First-principles data

At the r²SCAN level, orthorhombic ZnIn2As2Te [Pmn21] shows a magnetic moment of 0.00 Bohr magnetons per atom.

At the r²SCAN level, Ti6MnGe [C2/m] shows a magnetic moment of 0.00 Bohr magnetons per atom.

At the r2SCAN+U level, triclinic ZnCoB2O5 [P-1] shows a magnetic moment of 0.00 Bohr magnetons per atom.

According to r2SCAN+rVV10, rhombohedral GeSeS [R-3m] has a magnetic moment of 0.00 Bohr magnetons per atom.

At the r2SCAN+rVV10 level, monoclinic Sc2SnO4 [P21/c] shows a magnetic moment of 0.00 Bohr magnetons per atom.

According to r2SCAN+rVV10, Y2SnSe4 [Cmc21] has a magnetic moment of 0.00 Bohr magnetons per atom.

According to r2SCAN+U, monoclinic YMnInO5 [Cm] has a magnetic moment of 0.00 Bohr magnetons per atom.

According to r2SCAN+rVV10, monoclinic BiMo2O7(O3) [P21/m] (remark: the magnetic order is undecided) has a magnetic moment of 0.08 Bohr magnetons per atom.

According to r2SCAN+U, rhombohedral Cd4NiO5 [R-3m] has a magnetic moment of 0.00 Bohr magnetons per atom.

According to r²SCAN, trigonal Al2CrTe4 [P-3m1] (remark: the magnetic order is undecided) has a magnetic moment of 0.57 Bohr magnetons per atom.

According to r²SCAN, rhombohedral Cd4TlAs3 [R-3m] has a magnetic moment of 0.00 Bohr magnetons per atom.

At the r²SCAN level, monoclinic ScAgC [C2/m] shows a magnetic moment of 0.00 Bohr magnetons per atom.

At the r²SCAN level, Ag2ZrGa [Fm-3m] shows a magnetic moment of 0.00 Bohr magnetons per atom.

At the r²SCAN level, tetragonal Hf2Al5Ge [P-4m2] shows a magnetic moment of 0.00 Bohr magnetons per atom.

At the r2SCAN+rVV10 level, GeTaS4 [P2/m] shows a magnetic moment of 0.00 Bohr magnetons per atom.

According to r2SCAN+rVV10, LaBiSnO6 [Pna21] has a magnetic moment of 0.00 Bohr magnetons per atom.

At the r²SCAN level, hexagonal ZnScO2 [P-6m2] shows a magnetic moment of 0.00 Bohr magnetons per atom.

According to PBEsol, tetragonal MnTh2N4 [I4/mmm] has a magnetic moment of 0.00 Bohr magnetons per atom.

At the r²SCAN level, monoclinic Li3NbO3 [P21/c] shows a magnetic moment of 0.00 Bohr magnetons per atom.

According to r2SCAN+U+rVV10, trigonal YVI5 [P-3] (remark: the magnetic order is undecided) has a magnetic moment of 0.43 Bohr magnetons per atom.

At the r2SCAN+rVV10 level, monoclinic ScInS2 [P21/m] shows a magnetic moment of 0.00 Bohr magnetons per atom.

At the r²SCAN level, monoclinic RuB3 [P21/m] shows a magnetic moment of 0.00 Bohr magnetons per atom.

According to r²SCAN, cubic FeBe4Ge [F-43m] has a magnetic moment of 0.00 Bohr magnetons per atom.

At the r²SCAN level, orthorhombic LaTiTaN4 [Pbca] shows a magnetic moment of 0.00 Bohr magnetons per atom.